GGA-PBEsol gives ThCr2Si2-type LaCo2P2 an atomic volume of 15.4 Å3/atom. HSE gives La2Pd6B(0001) (R-3m) (15.4 Å film) a calculated VBM–CBM gap of 0.00 eV. HSE gives a thin film exposing the (001) face of GdP (gadolinium phosphide) (about 8 Å thick, with La for the outermost Gd) a magnetic moment of 1.16 Bohr magnetons per atom. r²SCAN gives RuNiAl2 (P4/mmm) an electronic density of states near the Fermi level (within about 0.4 eV) of 0.249 states/eV per atom. HSE predicts that a (111) film of Y2FeGa6 (about 15 Å thick (on the ordered crystal's own axes), with In for the outermost Ga) has a magnetic moment of 0.27 Bohr magnetons per atom. r²SCAN predicts that Ru3NiCu3 (Fmm2) has an electronic density of states near the Fermi level (within about 0.4 eV) of 0.965 states/eV per atom. HSE gives the (110) surface of IrCoGe2 (Fm-3m) (6.3 Å film) (remark: doubtful: it includes the strain energy of another functional's geometry) a surface formation energy of 0.86 J m-2. HSE gives MnHgTe2(11-20) (R-3m) (5.7 Å film) a work function Φ of 4.97 eV. optB88-vdW predicts that the neutral barium vacancy in BaSb2P (C2/m) (32-atom cell, from the pure elements) (remark: doubtful: it includes the strain energy of another functional's geometry) has an E_f of 3.95 eV. TM predicts that the (100) surface of AuAg2In (I4/mmm) (4.1 Å film) (remark: doubtful) has an electronic density of states near the Fermi level (within about 0.2 eV) of 0.269 states/eV per atom. GGA-PBEsol gives ScIn3AlN5(100) (Imm2) (3.4 Å film) an electron affinity of 3.58 eV. r²SCAN predicts that Sc substituting for Ta in TaCr2 (Fd-3m) (1 in 8) has an electronic density of states near the Fermi level (within about 0.4 eV) of 0.777 states/eV per atom.